{"compound": "cadmium aluminum selenide (CdAl2Se4)", "space_group": "#227", "system": "As replacing Se", "method": "r2SCAN, against HSE06's band edges", "defect's deepest level, from the nearer band edge [eV]": 0.89, "dopant's acceptor level above the valence-band top [eV]": 0.89}